DFT results

[hybrid DFT (HSE06)] Ba3CdSb2O9 (P-3m1): computed band gap = 1.5 eV
[DFT (r2SCAN)] yttrium orthoaluminate (R32, rhombohedral): formation energy = -3.4 eV per atom [experimental value: YAlO3 (perovskite, Pnma): formation enthalpy -1813.4 kJ/mol (298 K)]
[DFT (r2SCAN)] Pb3Zr2TiO9 (Amm2, orthorhombic), biaxially strained by -4.5% in the (100) plane, cell otherwise fixed: energy relative to the unstrained cell = 61.82 meV/atom, mean in-plane stress, positive in tension = -18.03 GPa
[DFT-PBEsol] marcasite-type ruthenium diarsenide (Pnnm, orthorhombic), 16 GPa: computed band gap = 0.4 eV [experimental value: RuAs2 (Pnnm) at ambient pressure: optical gap 0.8 eV (300 K, direct, approximate)]